Calculated properties

* ScZrRuFe intermetallic in F-43m, -2.25% (001) biaxial strain, out-of-plane dimension fixed: HSE06 hybrid DFT (remark: without LO-TO splitting) ω_max(Γ) 298 cm^-1
* ordered Hg0.2Cd0.8S0.2Te0.8 in R3m, +1.6% (0001) biaxial strain, out-of-plane dimension fixed: Stillinger-Weber (force field) (remark: without LO-TO splitting) ω_max(Γ) 320 cm^-1
* scandium titanium nitride (Sc2TiN3) in Immm: r2SCAN meta-GGA (remark: without LO-TO splitting) ω_max(Γ) 596 cm^-1
* YScZr in P3m1: DFT (PBEsol) (remark: without LO-TO splitting) ω_max(Γ) 185 cm^-1
* lithium strontium arsenide (LiSrAs) in P4/nmm, constrained to the LiSrP lattice: PET-MAD-S 1.6 (machine-learned potential) (remark: without LO-TO splitting) ω_max(Γ) 400 cm^-1
* tungsten tantalum vanadium carbide (W2TaVC2) in Cm: PET-OMat-S (machine-learned potential) (remark: without LO-TO splitting) ω_max(Γ) 728 cm^-1
* Cu3Au-type ZrPt3: HSE06 hybrid DFT (remark: without LO-TO splitting) ω_max(Γ) 172 cm^-1
* TlCdInCl6 in P312: r2SCAN meta-GGA (remark: without LO-TO splitting) ω_max(Γ) 267 cm^-1
* Mn2Fe2HfZrSi4 in C222, +3.6% shear strain between [010] and [001]: SevenNet-0 (machine-learned potential) (remark: doubtful: it relaxed to a cell whose proportions differ from the given one's by over 8%; without LO-TO splitting) ω_max(Γ) 501 cm^-1
* cesium scandium telluride (CsScTe2) in R-3m: PET-MAD-S 1.6 (machine-learned potential) (remark: without LO-TO splitting) ω_max(Γ) 241 cm^-1
* ordered Hf0.5Zr0.5SeTe in P-3m1: r2SCAN+D3(BJ) (remark: without LO-TO splitting) ω_max(Γ) 248 cm^-1
* ZnBiI in Cmcm, -0.8% uniaxial strain along [001]: r2SCAN+D3(BJ) (remark: without LO-TO splitting) ω_max(Γ) 191 cm^-1
* Be2CdSSe2 in Cmc2_1, constrained to the Be2ZnSSe2 lattice: PBE0 (remark: without LO-TO splitting) ω_max(Γ) 596 cm^-1
* CuTe in R3m: MACE-MPA-0 (machine-learned potential) (remark: without LO-TO splitting) ω_max(Γ) 152 cm^-1
* Ba2Au intermetallic in P-3m1, shear strain of +3% between the [11-20] and [0001] directions: DFT (PBEsol) (remark: without LO-TO splitting) ω_max(Γ) 90 cm^-1
* IrRhPt10 in I4/mmm: DFT (PBEsol) (remark: without LO-TO splitting) ω_max(Γ) 210 cm^-1